First-principles data

formula & space group & method & remark & result \\
\hline
LaHTeSe & Pm, no. 6 & rMGGAC & doubtful & hole mass (harmonic mean over directions) 0.595 m_e \\
CsRbS & R3̄m, no. 166 & hybrid DFT (HSE06) & doubtful & hole mass (harmonic mean over directions) 2.639 m_e \\
Ag₂ZnSiSe₂S₂ & C2, no. 5 & MS-PBEl & - & hole mass (harmonic mean over directions) 0.920 m_e; energy of mixing from Ag2ZnSiSe4 and Ag2ZnSiS4 in the I-4 structure 5.361 meV/atom \\
Be₅CdTe₆ & P31m, no. 157 & DFT-LDA & - & hole mass (harmonic mean over directions) 0.322 m_e \\
Ag₄Ti₂S₂Te₃Se & P1, no. 1 & DFT (r2SCAN) & - & hole mass (harmonic mean over directions) 0.568 m_e; shear modulus (Hill average) 9.41 GPa; Young's modulus (Hill average) 25.94 GPa; Poisson's ratio (Hill average) 0.378; longitudinal speed of sound in a polycrystal 2.974 km/s \\
InAgSSe & R3̄m, no. 166 & DFT (r2SCAN) & doubtful & hole mass (harmonic mean over directions) 0.727 m_e \\
As₂GeO₅ & Cmc2₁, no. 36 & DFT (r2SCAN) & doubtful & hole mass (harmonic mean over directions) 2.301 m_e \\
ScAlN2 & R-3m & optB88-vdW & - & hole mass (harmonic mean over directions) 0.458 m_e \\
MgSc₂SiO₆ & R3̄, no. 148 & SCAN+rVV10 & doubtful & hole mass (harmonic mean over directions) 1.097 m_e \\
ScInN₂ & R3̄m, no. 166 & MVS & - & hole mass (harmonic mean over directions) 0.428 m_e \\
Rb2TaSCl5 & I4mm & DFT (PBEsol) & doubtful & hole mass (harmonic mean over directions) 1.614 m_e \\
LiSrRhF₆ & P312, no. 149 & DFT (PBEsol) & doubtful & hole mass (harmonic mean over directions) 7.157 m_e \\